Simulation summary

We ran DFT (LDA) on Ta2V [I4/mmm] (on the lattice of Ta2Nb) and found that its D(E) averaged from about 0.2 eV below to about 0.2 eV above EF is 1.635 states/eV per atom and its ⟨vF⟩ is 3.791 10⁵ m/s. When TaSnS3Te [P3m1] is calculated with rev-vdW-DF2, the D(E) averaged from about 0.2 eV below to about 0.2 eV above EF is 0.678 states/eV per atom. When PtMoHf₂ [Fm3̄m, no. 225] is calculated with DFT-HSE06, the D(E) averaged from about 0.2 eV below to about 0.2 eV above EF is 0.259 states/eV per atom and the ⟨vF⟩ is 4.127 10⁵ m/s. We ran DFT-PBEsol on tetragonal YC₂ [I4/mmm, no. 139] (uniaxial strain ε = +2% along [110]) and found that its D(E) averaged from about 0.2 eV below to about 0.2 eV above EF is 0.254 states/eV per atom, its ⟨vF⟩ is 9.303 10⁵ m/s, its E_strain is 3.433 meV per atom and its uniaxial normal stress (compression negative) is 3.979 GPa. We ran r2SCAN-L on CuNi₂PdSc₄ [R3̄m, no. 166] ([0001], [11̄00] shear strain component = +3%) and found that its D(E) averaged from about 0.2 eV below to about 0.2 eV above EF is 0.672 states/eV per atom. We ran PBEsol+SOC on GaHg₂AgO₄ [I4̄2m, no. 121] and found that its D(E) averaged from about 0.2 eV below to about 0.2 eV above EF is 0.298 states/eV per atom. We ran HSE12s on Ga₂V₄CN [P3̄m1, no. 164] (remark: doubtful: the average over energy may be far from the value at the Fermi level itself, and can even change the other way) and found that its D(E) averaged from about 0.2 eV below to about 0.2 eV above EF is 0.406 states/eV per atom. When Be₂Ta₃ [P4/mbm, no. 127] is calculated with DFT-r2SCAN, the D(E) averaged from about 0.2 eV below to about 0.2 eV above EF is 0.745 states/eV per atom. We ran DFT-PBEsol on TaRhAu2 [P4/mmm] and found that its D(E) averaged from about 0.2 eV below to about 0.2 eV above EF is 1.169 states/eV per atom, its ⟨vF⟩ is 2.628 10⁵ m/s, its G_VRH is 53.00 GPa, its polycrystalline Young's modulus (Hill) is 147.7 GPa, its C11 is 318.4 GPa and its C12 is 159.4 GPa. When Sc₂PBi [P6₃/mmc, no. 194] (P = 1.5 GPa) is calculated with LAK, the D(E) averaged from about 0.2 eV below to about 0.2 eV above EF is 0.450 states/eV per atom. We ran r2SCAN+SOC on Al₄GaN₂As₃ [R3m, no. 160] ((0001)-plane biaxial strain: +1.5%) and found that its D(E) averaged from about 0.2 eV below to about 0.2 eV above EF is 0.030 states/eV per atom, its E_strain is 4.715 meV per atom and its mean in-plane normal stress in the tension-positive convention is 2.826 GPa. We ran DFT-r2SCAN on Al₃Os₄Si [P4/mmm, no. 123] and found that its D(E) averaged from about 0.2 eV below to about 0.2 eV above EF is 0.546 states/eV per atom, its G_VRH is 138.5 GPa, its polycrystalline Young's modulus (Hill) is 354.6 GPa, its C11 is 439.0 GPa, its C12 is 194.9 GPa and its C13 is 182.7 GPa. When Ti2N [R-3m] (on the lattice of Mo2N) is calculated with DFT-HSE06, the D(E) averaged from about 0.2 eV below to about 0.2 eV above EF is 0.735 states/eV per atom and the ⟨vF⟩ is 3.367 10⁵ m/s. When GaIn₂La₃ [P3̄m1, no. 164] (uniaxial strain ε = -1.5% along [112̄0]) is calculated with DFT-r2SCAN, the D(E) averaged from about 0.2 eV below to about 0.2 eV above EF is 0.500 states/eV per atom, the E_strain is 1.279 meV per atom and the uniaxial normal stress (compression negative) is -0.864 GPa. When SnGaAu₂Sr [I4̄m2, no. 119] is calculated with vdW-DF2 (remark: doubtful: it relaxed to a cell whose proportions differ from the given one's by over 8%), the D(E) averaged from about 0.2 eV below to about 0.2 eV above EF is 0.554 states/eV per atom. When CuPt₃ [P4/mmm, no. 123] (in the unit cell of Au₃Cu) is calculated with rev-vdW-DF2, the D(E) averaged from about 0.2 eV below to about 0.2 eV above EF is 1.724 states/eV per atom and the ⟨vF⟩ is 2.635 10⁵ m/s.